compound & space group & case & theory & depth of the Cr acceptor level from the nearest band edge [eV] \\
\hline
Sc2O2Se & P21/m & Cr on Sc's site & derived from HSE06, and from the study of a defect (r2SCAN, against HSE06's band edges) & 1.18 \\